Calculated properties

Calculations on a (001) slab of FeMoWB$_2$ [Imm2, #44] (Mo termination above W and, on the other side, FeB$_2$ termination above W) with DFT (r2SCAN) yield a mean surface energy γ of 3.45 J/m² and a half the trace of the mean surface stress tensor (tensile positive) of 3.0 N/m. Calculations on a (100) slab of Ta$_2$Si [I4/mcm, #140] (Si termination above Ta and, on the other side, Ta termination above Ta) with DFT (r2SCAN) yield a mean surface energy γ of 3.15 J/m² and a half the trace of the mean surface stress tensor (tensile positive) of 3.0 N/m. With DFT (r2SCAN), we obtain for a (11-20) slab of FeMnSi [P-62m, #189] (Fe termination above 2 Mn and, on the other side, 2 Fe termination above 3 Si) a mean surface energy γ of 2.25 J/m² and a half the trace of the mean surface stress tensor (tensile positive) of 0.8 N/m. Calculations on a (110) slab of GaRh$_2$La$_2$ [Cmce, #64] (Ga termination above LaRh and, on the other side, LaRh termination above LaRh) with DFT (r2SCAN) yield a mean surface energy γ of 1.06 J/m² and a half the trace of the mean surface stress tensor (tensile positive) of 0.9 N/m. With DFT (r2SCAN), we obtain for a (111) slab of Ga$_3$Hf$_2$ [Fdd2, #43] (Hf termination above Ga and, on the other side, Ga termination above Ga and Hf) a mean surface energy γ of 1.84 J/m² and a half the trace of the mean surface stress tensor (tensile positive) of 2.2 N/m. Calculations on a (11-21) slab of SnAgLu [P-62m, #189] (2 Sn termination above 2 Lu and, on the other side, AgSn termination above Lu) with DFT (r2SCAN) yield a mean surface energy γ of 1.10 J/m² and a half the trace of the mean surface stress tensor (tensile positive) of 0.8 N/m. With DFT (r2SCAN), we obtain for the (0001) surface of Sc2SeS [R3m] (ending in half a plane of Se over Sc) a mean surface energy γ of 1.25 J/m² and a half the trace of the mean surface stress tensor (tensile positive) of 0.4 N/m. With DFT (r2SCAN), we obtain for a (10-11) slab of stumpflite (PtSb) (Sb termination above Pt and, on the other side, Pt termination above Sb) a mean surface energy γ of 0.80 J/m² and a half the trace of the mean surface stress tensor (tensile positive) of 0.8 N/m. Calculations on the (110) surface of Ag2Al2TeS3 [C2] (ending in Te over Al and, on the other side, ending in Ag over S) with DFT (r2SCAN) yield a mean surface energy γ of 0.45 J/m² and a half the trace of the mean surface stress tensor (tensile positive) of 0.2 N/m. Calculations on the (0001) surface of GdRh3B2 [P6/mmm] (ending in GdB2 over 3 Rh and, on the other side, ending in 3 Rh over GdB2) with DFT (r2SCAN) yield a mean surface energy γ of 2.42 J/m² and a half the trace of the mean surface stress tensor (tensile positive) of 1.9 N/m. With DFT (r2SCAN), we obtain for the (111) surface of Pd2HfIn [Fm-3m] (ending in In over Pd and, on the other side, ending in Pd over Hf) a mean surface energy γ of 1.66 J/m² and a half the trace of the mean surface stress tensor (tensile positive) of 1.3 N/m. Calculations on a (110) slab of MgCu$_2$GeSe$_4$ [I-42m, #121] (Se termination above 2 Cu and, on the other side, MgGeSe$_2$ termination above Se) with DFT (r2SCAN) yield a mean surface energy γ of 0.53 J/m² and a half the trace of the mean surface stress tensor (tensile positive) of 0.5 N/m. With DFT (r2SCAN), we obtain for a (02-21) slab of IrSrBa$_3$O$_6$ [R-3c, #167] (O termination above O, BaSrO (out of BaSrO$_2$) and O and, on the other side, O (out of BaSrO$_2$) termination above Ba, Ir, Ba, O, O, BaSrO$_2$ and O) a mean surface energy γ of 1.05 J/m² and a half the trace of the mean surface stress tensor (tensile positive) of 0.2 N/m. Calculations on the (001) surface of SrPd2Sb2 [P4/nmm] (ending in half a plane of Sr over Sb and, on the other side, ending in half a plane of Sr over Pd) with DFT (r2SCAN) yield a mean surface energy γ of 1.02 J/m² and a half the trace of the mean surface stress tensor (tensile positive) of -0.7 N/m. With DFT (r2SCAN), we obtain for a (11-21) slab of In$_3$PtPd$_2$Zr$_3$ [P-62m, #189] (Pt termination above In and, on the other side, 2 Pd termination above 2 Zr) a mean surface energy γ of 1.46 J/m² and a half the trace of the mean surface stress tensor (tensile positive) of 1.8 N/m. Calculations on a (01-12) slab of Al$_{30}$Mg$_{23}$ [R-3, #148] (Mg termination above Al (out of MgAl) and Al and, on the other side, Mg (out of MgAl) termination above MgAl and Al) with DFT (r2SCAN) yield a mean surface energy γ of 0.85 J/m² and a half the trace of the mean surface stress tensor (tensile positive) of 1.0 N/m. Calculations on the (110) surface of HfNi5 [F-43m] (ending in 2 Ni over HfNi3 and, on the other side, ending in HfNi3 over 2 Ni) with DFT (r2SCAN) yield a mean surface energy γ of 2.43 J/m² and a half the trace of the mean surface stress tensor (tensile positive) of 2.2 N/m. Calculations on the (001) surface of LaCoC2 [Cc] (ending in La over C and, on the other side, ending in Co over C) with DFT (r2SCAN) yield a mean surface energy γ of 2.05 J/m² and a half the trace of the mean surface stress tensor (tensile positive) of 1.0 N/m. With DFT (r2SCAN), we obtain for a (11-20) slab of Pd$_3$Te$_2$ [R32, #155] (2 Te termination above 2 Pd and, on the other side, Pd termination above 2 Pd) a mean surface energy γ of 0.79 J/m² and a half the trace of the mean surface stress tensor (tensile positive) of 0.3 N/m. With DFT (r2SCAN), we obtain for the (110) surface of L12 TiPt3 [Pm-3m] (ending in TiPt over 2 Pt and, on the other side, ending in 2 Pt over TiPt) a mean surface energy γ of 2.38 J/m² and a half the trace of the mean surface stress tensor (tensile positive) of 1.2 N/m. Calculations on a (310) slab of Bi$_4$Ba$_3$O$_{12}$ [Im-3m, #229] (2 O termination above O and, on the other side, 2 O termination above Ba$_2$Bi$_2$O$_2$) with DFT (r2SCAN) yield a mean surface energy γ of 0.80 J/m² and a half the trace of the mean surface stress tensor (tensile positive) of 0.8 N/m. Calculations on a (011) slab of GaNi$_2$Tm$_6$ [Immm, #71] (Ga termination above Tm and, on the other side, Tm termination above Ni and 2 Tm) with DFT (r2SCAN) yield a mean surface energy γ of 1.30 J/m² and a half the trace of the mean surface stress tensor (tensile positive) of 0.9 N/m. Calculations on a (0001) slab of Zn$_2$Zr$_3$Y$_2$ [R3m, #160] (half a layer of Zn termination above Y) with DFT (r2SCAN) yield a mean surface energy γ of 1.32 J/m² and a half the trace of the mean surface stress tensor (tensile positive) of 0.9 N/m. With DFT (r2SCAN), we obtain for a (010) slab of KVO$_2$(SO$_4$)·3H$_2$O [P2$_1$, #4] (half a layer of H termination above OH, K, O, O, H, O, O, VS, O, O, O$_2$H$_2$, 2 H and OH and, on the other side, half a layer of H termination above O$_2$H$_2$, O, O, VS, O, O, H, O, O, K, OH, 2 H and O$_2$H$_2$) a mean surface energy γ of 0.35 J/m² and a half the trace of the mean surface stress tensor (tensile positive) of -0.1 N/m. Calculations on a (10-11) slab of Al$_9$Mg$_2$La [R-3m, #166] (Mg termination above Al and, on the other side, Al termination above 2 Al, Al and 2 Al) with DFT (r2SCAN) yield a mean surface energy γ of 0.93 J/m² and a half the trace of the mean surface stress tensor (tensile positive) of 1.5 N/m. With DFT (r2SCAN), we obtain for a (001) slab of IrZr$_3$S [Cmcm, #63] (S termination above Zr and, on the other side, Zr termination above ZrIr) a mean surface energy γ of 1.74 J/m² and a half the trace of the mean surface stress tensor (tensile positive) of 1.4 N/m. With DFT (r2SCAN), we obtain for a (1-13) slab of Nb$_3$S$_5$ [P1, #1] (S (out of 5 S) termination above 5 Nb and, on the other side, 4 S (out of 5 S) termination above NbS$_5$) a mean surface energy γ of 1.02 J/m² and a half the trace of the mean surface stress tensor (tensile positive) of 1.0 N/m. With DFT (r2SCAN), we obtain for a (101) slab of CuNiBaAs$_2$ [I-4m2, #119] (half a layer of Ba termination above Ni and, on the other side, half a layer of Ba termination above Cu) a mean surface energy γ of 0.75 J/m² and a half the trace of the mean surface stress tensor (tensile positive) of 0.8 N/m. With r²SCAN+rVV10, we obtain for a (110) slab of SnCd$_2$GeAs$_4$ [I-4, #82] (As termination above CdSn and, on the other side, CdGeAs$_2$ termination above As) a mean surface energy γ of 0.70 J/m² and a half the trace of the mean surface stress tensor (tensile positive) of 0.7 N/m. With DFT (r2SCAN), we obtain for a (101) slab of Al$_8$Mn$_4$Yb [I4/mmm, #139] (half a layer of Al termination above Al and Mn$_2$Al$_2$ and, on the other side, half a layer of Al termination above YbMn$_2$Al$_2$) a mean surface energy γ of 1.57 J/m² and a half the trace of the mean surface stress tensor (tensile positive) of 0.0 N/m. Calculations on a (001) slab of Hf$_3$ScSi$_4$ [Pm, #6] (half a layer of Sc termination above Si and, on the other side, half a layer of Sc termination above Hf) with DFT (r2SCAN) yield a mean surface energy γ of 2.29 J/m² and a half the trace of the mean surface stress tensor (tensile positive) of 1.4 N/m. Calculations on a (211) slab of filled skutterudite Os$_4$NdP$_{12}$ (P termination above P and NdOs$_2$ and, on the other side, P termination above P, P and Os$_2$P$_2$) with DFT (r2SCAN) yield a mean surface energy γ of 1.90 J/m² and a half the trace of the mean surface stress tensor (tensile positive) of 0.4 N/m.